DFT results

Within derived from HSE06 and from an estimate of the branch point (r²SCAN+rVV10), TeO3 (space group P6322) is found to have a shifted height of the branch point above the conduction-band bottom of 1.460 eV.
Mg4HgAl2Te4Se4 (space group I-4m2, No. 119) was studied in derived from HSE06 and from an estimate of the branch point (r²SCAN+rVV10), where its shifted height of the branch point above the conduction-band bottom equals -0.82 eV.
Within derived from HSE06 and from an estimate of the branch point (r²SCAN+rVV10), Cd28O5S23 (space group P-4m2, No. 115) is found to have a shifted height of the branch point above the conduction-band bottom of 0.51 eV.
Within derived from HSE06 and from an estimate of the branch point (r²SCAN), ordered Mg0.25Hg0.5Zn0.25S (space group Pmn21, No. 31) is found to have a shifted height of the branch point above the conduction-band bottom of -0.35 eV.